Calculated properties

L12 Pt3In (space group Pm-3m), (211) surface by r²SCAN => surface energy 1.64 J/m2